rutile-type TaO2, r2SCAN-optimized geometry / LAK + Boltzmann transport with a constant relaxation time (remark: the same calculation in r2SCAN missed its lab check on Hall coefficients for a constant mean free path; the lattice has imaginary phonons at 295 K in one or more functionals; so anisotropic that a polycrystal's value can lie far from the mean) / normal Hall coefficient at 295 K (low field along a, negative for n-type conduction) -1.75 ×10⁻¹⁰ m³/C / normal Hall coefficient at 295 K in a weak magnetic field parallel to c (negative for n-type conduction) -5.39 ×10⁻¹⁰ m³/C / directional mean of the ordinary Hall coefficient for ω_cτ ≪ 1 at 295 K (R_H < 0 for electrons) -2.96 ×10⁻¹⁰ m³/C